At the transition-state theory on CCSD(T)//PBE0-D3(BJ) level, the gas-phase reaction Rh(Me-amd)(C2H4)2 + NH3 → Rh(NH2)(C2H4)2 + HMe-amd (Me-amd: N,N'-dimethylacetamidinato) (remark: not checked against measurements; the saddle lies below the separated products; the barrier from the reactants' complex may be much higher) shows a log10 of the pseudo-first-order rate constant in s⁻¹ at 100 Pa of co-reactant and 400 °C of -1.9.